Computed values

With optPBE-vdW, we obtain for a (100)-oriented surface of InGa2As2Sb (I-4m2) (6.3 Å thick layer) (remark: doubtful: the gap is so narrow that the bands may be crossed or inverted) a computed minimum vertical band gap of 0.367 eV.